Calculated properties

According to PBE+D2, VAsH (P3m1, trigonal) (fixed VAsF cell) has a D(E) averaged from about 0.2 eV below to about 0.2 eV above EF of 0.452 states/eV per atom.
According to r²SCAN, TaV2NbSi4 (Pmmm) has a D(E) averaged from about 0.2 eV below to about 0.2 eV above EF of 0.585 states/eV per atom.
According to GGA-PBE, Ti3Ni5 (Im-3m, cubic) has a D(E) averaged from about 0.2 eV below to about 0.2 eV above EF of 1.161 states/eV per atom.
According to WC, rock-salt TiN (Fm-3m) (-3.6% uniaxial strain along [111]) has a D(E) averaged from about 0.2 eV below to about 0.2 eV above EF of 0.412 states/eV per atom and a mean Fermi velocity ⟨vF⟩ of 7.079 10⁵ m/s.
According to revPBE, layered perovskite Sr2MoO4 (I4/mmm) has a D(E) averaged from about 0.2 eV below to about 0.2 eV above EF of 0.364 states/eV per atom.
At the LDA level, rock-salt gallium phosphide (Fm-3m, cubic) shows a D(E) averaged from about 0.2 eV below to about 0.2 eV above EF of 0.518 states/eV per atom, a mean Fermi velocity ⟨vF⟩ of 8.856 10⁵ m/s and a relative energy vs. the wurtzite polymorph of 348.3 meV per atom.
According to GGA-PBE, MoAg (Cmmm, orthorhombic) (uniaxial [001] strain of -1%) has a D(E) averaged from about 0.2 eV below to about 0.2 eV above EF of 0.714 states/eV per atom and a mean Fermi velocity ⟨vF⟩ of 5.624 10⁵ m/s.
At the GGA-PBE level, BaC2 (P6/mmm) shows a D(E) averaged from about 0.2 eV below to about 0.2 eV above EF of 0.256 states/eV per atom and a mean Fermi velocity ⟨vF⟩ of 7.948 10⁵ m/s.
At the LDA (VWN) level, MoTaSe4 (P-6m2, hexagonal) shows a D(E) averaged from about 0.2 eV below to about 0.2 eV above EF of 0.451 states/eV per atom.
At the GGA-PBE level, NbSiC2 (R3m) shows a D(E) averaged from about 0.2 eV below to about 0.2 eV above EF of 0.470 states/eV per atom and a mean Fermi velocity ⟨vF⟩ of 3.297 10⁵ m/s.
At the GGA-PBE level, IrCu (Cmmm, orthorhombic) shows a D(E) averaged from about 0.2 eV below to about 0.2 eV above EF of 1.054 states/eV per atom and a mean Fermi velocity ⟨vF⟩ of 3.902 10⁵ m/s.
According to revPBE, L21 AuCuZn2 has a D(E) averaged from about 0.2 eV below to about 0.2 eV above EF of 0.242 states/eV per atom and a mean Fermi velocity ⟨vF⟩ of 13.90 10⁵ m/s.
At the LDA level, SbGaNAs (R3m) shows a D(E) averaged from about 0.2 eV below to about 0.2 eV above EF of 0.407 states/eV per atom and a mean Fermi velocity ⟨vF⟩ of 6.083 10⁵ m/s.
At the r²SCAN level, Li2CuN (P3m1, trigonal) (uniaxial [11-20] strain of +4.5%) shows a D(E) averaged from about 0.2 eV below to about 0.2 eV above EF of 0.077 states/eV per atom.
According to GGA-PBE, Rh3AgB4 (Pmm2, orthorhombic) (uniaxial [001] strain of +0.5%) has a D(E) averaged from about 0.2 eV below to about 0.2 eV above EF of 0.616 states/eV per atom.
According to WC, LaAu2 (P6/mmm) has a D(E) averaged from about 0.2 eV below to about 0.2 eV above EF of 0.799 states/eV per atom and a mean Fermi velocity ⟨vF⟩ of 4.581 10⁵ m/s.
At the BLYP level, SrHf7 (Pmm2, orthorhombic) shows a D(E) averaged from about 0.2 eV below to about 0.2 eV above EF of 0.948 states/eV per atom.
At the r²SCAN level, BiO2 (P42/mnm) (at 8 GPa) shows a D(E) averaged from about 0.2 eV below to about 0.2 eV above EF of 0.334 states/eV per atom.
According to r²SCAN, ordered Zr0.5Ti0.5MoSi2 (Pmm2, orthorhombic) (uniaxial [001] strain of -2%) has a D(E) averaged from about 0.2 eV below to about 0.2 eV above EF of 0.510 states/eV per atom and a uniaxial stress (tension positive) of -2.554 GPa.
At the GGA-PBE level, ordered NiGe0.5Si0.5 (P2_1/m, monoclinic) shows a D(E) averaged from about 0.2 eV below to about 0.2 eV above EF of 0.289 states/eV per atom.
According to PBE+D3(BJ), epsilon-Cu3Sn (Pmmn, orthorhombic) (uniaxial [001] strain of -1%) has a D(E) averaged from about 0.2 eV below to about 0.2 eV above EF of 0.265 states/eV per atom.
According to GGA-PBEsol, Ni2CuIn3 (Cmmm, orthorhombic) has a D(E) averaged from about 0.2 eV below to about 0.2 eV above EF of 0.429 states/eV per atom.
According to LAK, niobium has a D(E) averaged from about 0.2 eV below to about 0.2 eV above EF of 1.527 states/eV per atom, a mean Fermi velocity ⟨vF⟩ of 5.427 10⁵ m/s, a VRH shear modulus G of 24.38 GPa, a VRH Young's modulus of 69.65 GPa, a C11 of 221.5 GPa and a C12 of 132.4 GPa. As measured, Nb (Im-3m) has a shear modulus of 37.2 GPa (293 K), a Young's modulus of 104.9 GPa (bcc), a C11 of 252.7 GPa (bcc, single crystal) and a C12 of 139 GPa (bcc, single crystal).
At the r²SCAN level, Hf2VPtSi4 (Pm, monoclinic) (uniaxial [100] strain of +2%) shows a D(E) averaged from about 0.2 eV below to about 0.2 eV above EF of 0.463 states/eV per atom, a strain energy Es of 2.637 meV per atom and a uniaxial stress (tension positive) of 2.598 GPa.
According to GGA-PBE, HgMnSe2 (P3m1) has a D(E) averaged from about 0.2 eV below to about 0.2 eV above EF of 0.032 states/eV per atom, a degree of spin polarisation around EF of 44.97 % and a largest local magnetic moment (spin contribution) of 4.299 μB.
At the GGA-PBEsol level, LiGa3 (Pm-3m) (on the lattice of LiAl3) shows a D(E) averaged from about 0.2 eV below to about 0.2 eV above EF of 0.341 states/eV per atom.
According to r²SCAN, ordered Ta0.5Nb0.5W2 (F-43m, cubic) has a D(E) averaged from about 0.2 eV below to about 0.2 eV above EF of 0.883 states/eV per atom.
At the r2SCAN+rVV10 level, YCd3 (Fm-3m, cubic) shows a D(E) averaged from about 0.2 eV below to about 0.2 eV above EF of 0.306 states/eV per atom and a mean Fermi velocity ⟨vF⟩ of 9.006 10⁵ m/s.
According to GGA-PBEsol, Nb3Au (Pm-3n) has a D(E) averaged from about 0.2 eV below to about 0.2 eV above EF of 1.384 states/eV per atom.
According to GGA-PBEsol, PdPtNi2Si4 (Pm) (+4.5% uniaxial strain along [010], other dimensions held) has a D(E) averaged from about 0.2 eV below to about 0.2 eV above EF of 0.260 states/eV per atom, a strain energy Es of 18.16 meV per atom and a uniaxial stress (tension positive) of 9.466 GPa.
According to GGA-PBEsol, YNi2Si2 (I4/mmm) (+2.25% biaxial strain in the (001) plane) has a D(E) averaged from about 0.2 eV below to about 0.2 eV above EF of 0.564 states/eV per atom, a strain energy Es of 10.06 meV per atom and a direction-averaged in-plane stress σip (positive for tension) of 4.785 GPa.
According to r²SCAN, Zr2CSi (Pmc21) has a D(E) averaged from about 0.2 eV below to about 0.2 eV above EF of 0.227 states/eV per atom.